Computed values

According to a collision-limit estimate on ωB97M-V//PBE0-D3(BJ), the gas-phase reaction Cu(NEt2) → Cu + NEt2 (remark: not checked against measurements) has an upper-limit estimate of log10(k∞ / s⁻¹) at T = 200 °C of -4.8, an upper-limit estimate of log10(k∞ / s⁻¹) at T = 300 °C of -1.1 and an upper-limit estimate of log10(k∞ / s⁻¹) at T = 400 °C of 1.5.